GGA-PBEsol gives ⅔ I + ⅓ H on Si(111) at +0.5% strain (remark: counted from the hydrogen-terminated face) a change in surface stress (Δf) of -0.456 N/m.
LDA predicts that CN-terminated C-face 3C-SiC(111) under −0.5% strain (remark: counted from the hydrogen-terminated face) has a change in surface stress (Δf) of -1.97 N/m.